DFT results

LDA on r²SCAN+rVV10 geometries predicts that a free-standing (101) slab of tetragonal (P42/nmc) Hf0.5Zr0.5O2 with 6 cation layers (indexed on a 3.6 × 3.6 × 5.2 Å cell, Hf and Zr in alternate planes, 1×2 cell, bare, doped with 2 Y for Hf and 1 O vacancy per 90 Å² cell, dopants in the outermost cation layer at the face with the lower vacuum level before doping) (remark: not checked against measurements; the doped film is only metastable) has a solution energy relative to bixbyite Y2O3 and monoclinic HfO2 of -0.911 eV per Y and a ΔE_vac(doped) − ΔE_vac(undoped), both taken as the originally higher-E_vac face minus the originally lower one of 0.37 eV.
PBEsol on r²SCAN+rVV10 geometries gives an unsupported 6-cation-layer HfO2 (001) slab cleaved from the antipolar Pbca phase (indexed on a 10.0 × 5.2 × 5.0 Å cell, bare, doped with 2 Y for Hf and 1 O vacancy per 52 Å² cell, dopants in the second cation layer) (remark: not checked against measurements; includes a lasting rearrangement of the host; includes a move of the O vacancy to the surface) a solution energy relative to bixbyite Y2O3 and monoclinic HfO2 of -0.014 eV per Y and a change in vacuum-level discontinuity on dopant incorporation (surface near the dopants minus remote surface) of -0.47 eV.